First-principles data

P(CH$_3$)$_3$/Cu(111), 0.9 nm² cell by r2SCAN+rVV10//rev-vdW-DF2 -> mean adsorption energy per adsorbate (negative if bound) (1.1 per nm²) -1.77 eV, mean adsorption energy per adsorbate (negative if bound) (2.2 per nm²) -1.60 eV, mean adsorption energy per adsorbate (negative if bound) (3.3 per nm²) -1.36 eV
CO/Ru(0001), 1.02 nm² cell by rev-vdW-DF2 (remark: a forced packing, past saturation) -> mean adsorption energy per adsorbate (negative if bound) (17.7 per nm²) -0.94 eV
CO adlayer on the Si-terminated PtSi(011) surface (axes b < a < c), 1.58 nm² cell by optB88-vdW//rev-vdW-DF2 (remark: not checked against measurements) -> mean adsorption energy per adsorbate (negative if bound) (0.6 per nm²) -0.61 eV, mean adsorption energy per adsorbate (negative if bound) (2.5 per nm²) -0.61 eV, mean adsorption energy per adsorbate (negative if bound) (5.1 per nm²) -0.60 eV
an adlayer of AlF on Al-terminated Al3Ti(110), 1.4 nm² cell by rev-vdW-DF2 (remark: not checked against measurements; at best metastable in rev-vdW-DF2) -> mean adsorption energy per adsorbate (negative if bound) (10.7 per nm²) -1.85 eV, mean adsorption energy per adsorbate (negative if bound) (12.9 per nm²) -1.69 eV
an adlayer of PF3 on Al-terminated RuAl(100), 1.07 nm² cell by RPBE//rev-vdW-DF2 (remark: not checked against measurements) -> mean adsorption energy per adsorbate (negative if bound) (0.9 per nm²) -1.28 eV, mean adsorption energy per adsorbate (negative if bound) (1.9 per nm²) -1.14 eV, mean adsorption energy per adsorbate (negative if bound) (2.8 per nm²) -0.99 eV
surface-bound CH$_3$ on the mixed Al/Rh-terminated (110) plane of RhAl, 1.01 nm² cell by rev-vdW-DF2 (remark: not checked against measurements) -> mean adsorption energy per adsorbate (negative if bound) (1.0 per nm²) -1.93 eV, mean adsorption energy per adsorbate (negative if bound) (3.0 per nm²) -1.90 eV, mean adsorption energy per adsorbate (negative if bound) (4.9 per nm²) -1.88 eV, mean adsorption energy per adsorbate (negative if bound) (5.9 per nm²) -1.86 eV, mean adsorption energy per adsorbate (negative if bound) (7.9 per nm²) -1.80 eV, mean adsorption energy per adsorbate (negative if bound) (8.9 per nm²) -1.71 eV
PF$_3$/Pt(111), 1.29 nm² cell by r2SCAN+rVV10//rev-vdW-DF2 -> mean adsorption energy per adsorbate (negative if bound) (0.8 per nm²) -2.27 eV, mean adsorption energy per adsorbate (negative if bound) (1.6 per nm²) -2.27 eV, mean adsorption energy per adsorbate (negative if bound) (2.3 per nm²) -2.26 eV, mean adsorption energy per adsorbate (negative if bound) (3.1 per nm²) -2.25 eV, mean adsorption energy per adsorbate (negative if bound) (3.9 per nm²) -2.25 eV, mean adsorption energy per adsorbate (negative if bound) (4.7 per nm²) -2.21 eV
CH$_2$CHCHCH$_2$/Ir(111), 1.03 nm² cell by optB88-vdW//rev-vdW-DF2 (remark: a forced packing, past saturation) -> mean adsorption energy per adsorbate (negative if bound) (4.8 per nm²) -0.60 eV
CO/Co(0001), 0.85 nm² cell by optB88-vdW//rev-vdW-DF2 (remark: not checked against measurements; the surface itself rearranges; a forced packing, past saturation) -> mean adsorption energy per adsorbate (negative if bound) (16.5 per nm²) -1.01 eV
surface-bound NH$_3$ on the mixed N/Ti-terminated (100) plane of TiN, 1.07 nm² cell by r2SCAN+rVV10//rev-vdW-DF2 (remark: not checked against measurements) -> mean adsorption energy per adsorbate (negative if bound) (0.9 per nm²) -0.93 eV, mean adsorption energy per adsorbate (negative if bound) (3.7 per nm²) -0.87 eV, mean adsorption energy per adsorbate (negative if bound) (5.6 per nm²) -0.85 eV, mean adsorption energy per adsorbate (negative if bound) (7.5 per nm²) -0.77 eV, mean adsorption energy per adsorbate (negative if bound) (11.2 per nm²) -0.58 eV
an adlayer of C2H4 on Si-terminated MnP-type RhSi(011) (axes b < a < c), 1.58 nm² cell by r2SCAN+rVV10//rev-vdW-DF2 (remark: not checked against measurements) -> mean adsorption energy per adsorbate (negative if bound) (0.6 per nm²) -1.18 eV, mean adsorption energy per adsorbate (negative if bound) (4.4 per nm²) -1.21 eV, mean adsorption energy per adsorbate (negative if bound) (5.1 per nm²) -1.23 eV
C$_2$H$_4$/Rh(211), 1.07 nm² cell by r2SCAN+rVV10//rev-vdW-DF2 (remark: the slab's lower magnetic state isn't used) -> mean adsorption energy per adsorbate (negative if bound) (6.6 per nm²) -1.28 eV
an adlayer of tmeda on Al/Ni-terminated NiAl(110), 1.64 nm² cell, tmeda: tetramethylethylenediamine by r2SCAN+rVV10//rev-vdW-DF2 (remark: not checked against measurements) -> mean adsorption energy per adsorbate (negative if bound) (0.6 per nm²) -1.65 eV, mean adsorption energy per adsorbate (negative if bound) (1.2 per nm²) -1.48 eV, mean adsorption energy per adsorbate (negative if bound) (1.8 per nm²) -1.19 eV, mean adsorption energy per adsorbate (negative if bound) (2.4 per nm²) -1.07 eV
an adlayer of CO on Si-terminated Mo5Si3(110), 1.01 nm² cell by optB88-vdW//rev-vdW-DF2 (remark: not checked against measurements) -> mean adsorption energy per adsorbate (negative if bound) (11.9 per nm²) -0.84 eV
θ-CuAl$_2$(001) slab with Al termination and a CO adsorbate layer, 1.46 nm² cell by r2SCAN+rVV10//rev-vdW-DF2 (remark: not checked against measurements; the surface itself rearranges; at best metastable in rev-vdW-DF2; may be too high, as it was run without spin) -> mean adsorption energy per adsorbate (negative if bound) (11.6 per nm²) -1.00 eV
Mo/Si-terminated tetragonal MoSi$_2$(110) surface with an adsorbed NO layer, 1.25 nm² cell by rev-vdW-DF2 (remark: not checked against measurements) -> mean adsorption energy per adsorbate (negative if bound) (2.4 per nm²) -3.01 eV, mean adsorption energy per adsorbate (negative if bound) (5.6 per nm²) -2.69 eV, mean adsorption energy per adsorbate (negative if bound) (8.0 per nm²) -2.47 eV, mean adsorption energy per adsorbate (negative if bound) (8.8 per nm²) -2.33 eV, mean adsorption energy per adsorbate (negative if bound) (9.6 per nm²) -2.19 eV